Simulation summary

* Sn2Si2Ge3C in R3m: r2SCAN meta-GGA (remark: doubtful: it includes the strain energy of another functional's geometry) energy of mixing from SnSiGe2 and SnSiC2 in the R3m structure 120.2 meV/atom